First-principles data

At the r²SCAN+rVV10 level, K₆Si₂OS₆ (P2₁/c) shows an elastic constant (C11) of 38.1 GPa, an elastic constant (C12) of 15.9 GPa, an elastic constant (C13) of 19.4 GPa, an elastic constant (C22) of 45.4 GPa, an elastic constant (C23) of 14.3 GPa and an elastic constant (C33) of 56.2 GPa.